Calculated properties

PW91 run on (001)-oriented Zr2Ag surface (I4/mmm), 6.0 Å thick finished: work function Φ = 3.88 eV
DFT (PBE) run on Co2Cu3 (Immm), (001) surface, 6.1 Å film finished: work function Φ = 4.73 eV
PW91 run on (110)-oriented L1₀-ordered AuAg surface, 12.3 Å thick finished: work function Φ = 4.43 eV
DFT-LDA run on CoNi2Si6 (Immm), (100) surface, 3.8 Å film finished: work function Φ = 4.83 eV